PdNiGe (P4/nmm), neutral Ge vacancy, 24-atom cell, from the pure elements
functional: PBEsol
formation energy: 2.74 eV

SiP, sheet
functional: SCAN
ionization energy: 6.10 eV

zirconium(IV) telluride (#164), sheet, 3 layers
functional: r2SCAN
work function: 5.00 eV

In2Ga2AlAs5 (R3m), (11-20) surface, 4.2 Å film
functional: LDA
electron affinity: 3.81 eV

IrCuAl2(110) surface (#123), 6.3 Å film
functional: PBE
remark: doubtful: it includes the strain energy of another functional's geometry
surface energy: 1.53 J/m2

molybdenum dinitride (#194), Ta substitutional on Mo, 1 in 8
functional: PBEsol
lattice constant a: 2.900 Å
lattice constant c: 7.724 Å
mean distance from the doped site to its 6 nearest neighbours: 2.102 Å
change in volume per atom: 1.122 %

dizirconium silicide(101) surface (#140), 6.2 Å film
functional: PBEsol
surface energy: 2.19 J/m2

ordered Mg0.5Cd0.25Zn0.25O (#156), neutral missing Zn atom, 32-atom cell, from the pure elements
functional: SevenNet-l3i5 (machine-learned potential)
formation energy: 5.36 eV

ordered In0.75Ga0.25P0.5As0.5 (#6)
functional: PBE
remark: doubtful: it includes the strain energy of another functional's geometry
energy of mixing from In2PAs and Ga2PAs in the Pmn21 structure: 21.96 meV/atom

fcc elemental ruthenium(111) surface, 10.9 Å film
functional: PBEsol
mean distance to the nearest neighbour: 2.600 Å
distance between the film's outermost nuclei: 8.546 Å
shortest distance between two atoms: 2.584 Å

shandite-type Co3Sn2S2, Ge substitutional on Sn (6-fold site), 1 in 8
functional: PBE
substitution energy: 0.39 eV

GaAl5As5P (#6)
functional: LDA
remark: doubtful: it includes the strain energy of another functional's geometry
formation energy: -0.45 eV/atom